Simulation summary

Q: What does LC-ωPBE give for Ta2Ba4O9 [No. 176] ([1-100] axis strained uniaxially by -1.2%)?
A: The calculated minimum direct band gap is 11.01 eV.

Q: What does HSEsol give for Mo4MgCa3O16 [No. 5] (under +3% shear between [001] and [010])?
A: The calculated minimum direct band gap is 4.262 eV.

Q: What does GW (G₀W₀@r²SCAN) give for C4H16Cl6N2Pt [No. 71] ([100] axis strained uniaxially by -0.8%)?
A: The calculated minimum direct band gap is 5.044 eV.

Q: What does N12-SX give for SnMgPbS3 [No. 156]?
A: The calculated minimum direct band gap is 1.038 eV.

Task: estimate the HSE06+D3(BJ) result for C26H28N4O2 [No. 14] (remark: doubtful: the cell isn't fully relaxed).
Answer: calculated minimum direct band gap 2.822 eV

Task: estimate the LDA result for GaB3N4 [No. 44] (pressurized to 2 GPa).
Answer: calculated minimum direct band gap 2.000 eV

Task: estimate the HSE06 result for LaPbNaBr6 [No. 143].
Answer: calculated minimum direct band gap 4.609 eV

Task: estimate the HSE12 result for niobium(V) iodide [No. 2].
Answer: calculated minimum direct band gap 1.695 eV

Q: What does rSCAN give for Cs2NaScCl6 double perovskite [Fm-3m]?
A: The calculated minimum direct band gap is 4.393 eV.

Task: estimate the PBEsol result for ordered Hg0.25Cd0.75S [No. 160] (at the lattice parameters of HgZn3S4).
Answer: calculated minimum direct band gap 0.728 eV

Task: estimate the HSE12 result for Hf2Zr2S7Se [P3m1].
Answer: calculated minimum direct band gap 2.147 eV and directionally averaged hole effective mass (harmonic mean) 0.330 m0

Q: What does PBEsol give for ScLaO2Se [No. 63]?
A: The calculated minimum direct band gap is 2.215 eV.

Q: What does r2SCAN give for Rb2Cd2AsBi [P4mm] (remark: doubtful: the gap is so narrow that the bands may be crossed or inverted)?
A: The calculated minimum direct band gap is 0.187 eV.

Task: estimate the LAK result for hedenbergite (FeCaSi2O6) (spins antiparallel between neighbouring (001) planes).
Answer: calculated minimum direct band gap 1.279 eV

In the lab, unstrained CsBi4Te6 (C2/m) shows a band gap of 0.08 eV (approximate).
Q: What does HSE06 give for CsBi4Te6 [C2/m] (+2% biaxial strain in the (100) plane)?
A: The calculated minimum direct band gap is 0.853 eV, the directionally averaged hole effective mass (harmonic mean) is 0.275 m0, the E_strained − E_unstrained is 4.954 meV per atom and the average in-plane stress (tensile positive) is 0.970 GPa.

Task: estimate the DD-RSH-CAM result for aluminium tetraoxycarbide [No. 36] (under +6.75% shear between [010] and [100]).
Answer: calculated minimum direct band gap 6.504 eV and median energy of optical excitations 12.17 eV

Q: What does HSE06 give for Pb2MgSSe2 [I4mm]?
A: The calculated minimum direct band gap is 1.557 eV.

Task: estimate the HSE06@PBE result for ordered Ga0.5Al0.5N [No. 8].
Answer: calculated minimum direct band gap 4.265 eV

Q: What does r²SCAN+D3(BJ) give for C6H5NO3 [P21/m] (at 1 GPa)?
A: The calculated minimum direct band gap is 2.961 eV.

Q: What does HSE06 give for CrCu2S4 [No. 121]?
A: The calculated minimum direct band gap is 1.438 eV.

Q: What does r2SCAN give for Mg2Hg3Se4Te [Imm2]?
A: The calculated minimum direct band gap is 0.287 eV.

As measured, SnO2 (P42/mnm) has a band gap of 3.6 eV (n-type).
Task: estimate the evGW0@r²SCAN result for SnO2 [I4/m] (+3.38% shear strain between [100] and [001]).
Answer: calculated minimum direct band gap 4.213 eV

Task: estimate the mBJ result for K4Cd4As2BiSb [I4mm] (-3.6% biaxial strain in the (110) plane, other dimensions held).
Answer: calculated minimum direct band gap 0.730 eV

Q: What does B1WC give for FeRuP4 [No. 10] (remark: doubtful: the k-points may have missed a band edge, or a crossing of bands)?
A: The calculated minimum direct band gap is 1.912 eV.

Q: What does HSE06 give for InBi2S4I [No. 12] ((001) biaxial strain, ε∥ = +3%, ε⊥ = 0)?
A: The calculated minimum direct band gap is 1.867 eV.

Experiment gives unstrained MgSe (zinc blende, F-43m) a band gap of 4.05 eV (300 K).
Task: estimate the GLLB-SC result for wurtzite magnesium selenide [No. 186] ([1-100] axis strained uniaxially by -1.5%).
Answer: calculated minimum direct band gap 5.064 eV

Q: What does r²SCAN0 give for MgSr3Ba4Ge4 [No. 6]?
A: The calculated minimum direct band gap is 1.282 eV.

Task: estimate the r²SCAN0 result for Ba2SrUO6 [Fm-3m].
Answer: calculated minimum direct band gap 5.260 eV

Task: estimate the HSE06 result for GeSiO3 [No. 221] (at the lattice parameters of GeTiO3).
Answer: calculated minimum direct band gap 3.756 eV and median energy of optical excitations 6.989 eV

Task: estimate the r²SCAN0 result for Sn2Y2Ba2O [No. 139] (at the lattice parameters of Ba2Y2Ge2O).
Answer: calculated minimum direct band gap 0.348 eV

Q: What does HSE06 give for Ba4SbI5 [No. 71]?
A: The calculated minimum direct band gap is 2.032 eV.

Q: What does GW (G₀W₀@PBE) give for ZrSc2PbO6 [No. 155]?
A: The calculated minimum direct band gap is 3.374 eV.